Calculated properties

PbCa₂Br₆ in C2/m by r²SCAN+rVV10 => effective mass of electrons in the layer plane 0.70 m0, electron effective mass m_n* (density of states) 2.3 m0, effective density of states in the conduction band at 300 K 8.8e+19 per cm³, energy distance from the lowest conduction band to the next 0.54 eV, effective hole mass 1.8 m0, in-plane hole effective mass 2.1 m0
LaSe2I2 in P-1 by r²SCAN+rVV10 => effective mass of electrons in the layer plane 3.9 m0, electron effective mass m_n* (density of states) 9.7 m0, effective density of states in the conduction band at 300 K 7.6e+20 per cm³, energy distance from the lowest conduction band to the next 1.35 eV, effective hole mass 3.6 m0, in-plane hole effective mass 4.4 m0
Ag₄SBr₂ in P2₁/m by r²SCAN+rVV10 => effective mass of electrons in the layer plane 0.37 m0, electron effective mass m_n* (density of states) 0.43 m0, effective density of states in the conduction band at 300 K 7.1e+18 per cm³, energy distance from the lowest conduction band to the next 0.69 eV, effective hole mass 1.6 m0, in-plane hole effective mass 1.1 m0
HgBi₂F₁₂ in P1̄ by r²SCAN+rVV10 => effective mass of electrons in the layer plane 0.68 m0, electron effective mass m_n* (density of states) 0.67 m0, effective density of states in the conduction band at 300 K 1.4e+19 per cm³, energy distance from the lowest conduction band to the next 1.05 eV, effective hole mass 14 m0, in-plane hole effective mass 11 m0